orthorhombic MgSiN$_2$, B$_{Si}$ defect, 1 out of 8; r²SCAN; substitution energy: 4.0 eV
A15 Mo3Pt [Pm-3n], W substituting for Mo, 1 in 24; HSE (remark: doubtful: it includes the strain energy of another functional's geometry); substitution energy: 0.1 eV
Cr$_5$BSi$_3$ [P6$_3$/mcm], Al$_{Si}$ defect, 1 out of 12; MACE-MPA-0 (machine-learned potential); substitution energy: 0.6 eV
Rh$_6$HfSi$_4$ [P$\bar{6}$m2], Ir$_{Rh}$ defect (5-fold site), 1 out of 18; LDA (remark: doubtful: it includes the strain energy of another functional's geometry); substitution energy: 0.2 eV
Al$_2$CuNiCo [P3m1], Pt$_{Cu}$ defect, 1 out of 6; BLYP (remark: doubtful: it includes the strain energy of another functional's geometry); substitution energy: -1.0 eV
Al$_4$PtCo$_3$ [P4/mmm], Si$_{Al}$ defect, 1 out of 16; GGA-PBEsol; substitution energy: 0.2 eV
SnZnIrSr [R3m], Pb$_{Sn}$ defect, 1 out of 8; r²SCAN+rVV10; substitution energy: 0.6 eV
CaLaPt4In2 [P-6m2], Pd substituting for Pt (next to 3 Ca, 3 In, 1 La and 4 Pt), 1 in 16; rev-vdW-DF2 (remark: doubtful: it includes the strain energy of another functional's geometry); substitution energy: 0.1 eV
AlGa$_2$B$_2$As$_5$ [R3m], Sn$_{Ga}$ defect (site 2 of 2), 1 out of 6; GGA-PBEsol; substitution energy: 1.6 eV
PtCaF$_6$ [R$\bar{3}$], Lu$_{Ca}$ defect, 1 out of 4; r²SCAN (remark: doubtful); substitution energy: -0.8 eV
TaWMoP3 [P-6m2], Nb substituting for Ta (site 1 of 2), 1 in 6; r²SCAN+SOC; substitution energy: -0.3 eV
Ti$_2$CSb [R$\bar{3}$m], B$_{C}$ defect, 1 out of 7; vdW-DF2 (remark: doubtful: it includes the strain energy of another functional's geometry); substitution energy: 0.8 eV
In$_2$Y$_4$O [P2$_1$/m], P$_{O}$ defect, 1 out of 4; LDA (remark: doubtful: it includes the strain energy of another functional's geometry); substitution energy: 4.9 eV
AuTa$_{14}$S$_2$ [R$\bar{3}$], Cl$_{S}$ defect, 1 out of 4; HSE; substitution energy: 2.8 eV
SnY$_5$S$_4$ [I4/m], C$_{S}$ defect, 1 out of 12; r²SCAN (remark: doubtful); substitution energy: 2.9 eV
Heusler AlCu$_2$Ti, Sn$_{Al}$ defect, 1 out of 8; mBEEF (remark: doubtful: it includes the strain energy of another functional's geometry); substitution energy: 0.8 eV
Nb$_2$SrBa$_3$O$_9$ [P$\bar{3}$m1], As$_{O}$ defect (6-fold site), 1 out of 18; MACE-MPA-0 (machine-learned potential); substitution energy: 6.0 eV
2H-TaS$_2$, Rh$_{Ta}$ defect, 1 out of 8; LDA (remark: doubtful: it includes the strain energy of another functional's geometry); substitution energy: 1.6 eV
VNbCSn [P-3m1], Cr substituting for V, 1 in 8; vdW-DF2 (remark: doubtful: it includes the strain energy of another functional's geometry); substitution energy: 0.7 eV
Zn$_3$Cd$_2$MgO$_6$ [Pm], Cu$_{Cd}$ defect (site 1 of 2), 1 out of 4; GGA-PBEsol; substitution energy: 1.4 eV
Cr$_3$Zr$_2$Si [P6$_3$/mmc], Mn$_{Cr}$ defect, 1 out of 18; GGA-PBEsol; substitution energy: -0.5 eV
Sn$_2$In$_6$AgAu$_7$ [Pmm2], Bi$_{Sn}$ defect (next to 2 Ag and 5 Au), 1 out of 4; GAM (remark: doubtful: it includes the strain energy of another functional's geometry); substitution energy: -0.1 eV
AuIn2 [Fm-3m], Mn substituting for Au, 1 in 8; HSE (remark: doubtful: it includes the strain energy of another functional's geometry); substitution energy: 4.3 eV
antiperovskite SnY$_3$C, Cd$_{Sn}$ defect, 1 out of 8; optPBE-vdW; substitution energy: 1.0 eV
Ti$_2$HfCr$_3$N$_6$ [P3m1], Ni$_{Cr}$ defect (site 1 of 3), 1 out of 12; GGA-PBEsol (remark: doubtful: two programs disagree under PBEsol); substitution energy: 2.2 eV
TlMnAlF6 [P312], S substituting for F, 1 in 18; GGA-PBEsol; substitution energy: 3.8 eV
CaCo5 [P6/mmm], Ta substituting for Ca, 1 in 6; LDA (remark: doubtful: it includes the strain energy of another functional's geometry); substitution energy: -0.7 eV
Sr3CaAl8 [Cm], Zr substituting for Sr (next to 12 Al, 1 Ca and 3 Sr), 1 in 9; HSE; substitution energy: 0.1 eV
MoP$_2$ [Cmc2$_1$], Ru$_{Mo}$ defect, 1 out of 12; PET-OMAD-S (machine-learned potential); substitution energy: 0.9 eV
CuPS [Pnma], C$_{P}$ defect, 1 out of 8; LDA (remark: doubtful: it includes the strain energy of another functional's geometry); substitution energy: 2.3 eV
M-type TaGdO$_4$ [C2/c], N$_{O}$ defect (3-fold site), 1 out of 16; GGA-PBEsol; substitution energy: 5.4 eV
Zr$_3$CN$_2$ [P$\bar{6}$m2], O$_{N}$ defect (site 1 of 2), 1 out of 12; LDA (remark: doubtful: it includes the strain energy of another functional's geometry); substitution energy: -1.8 eV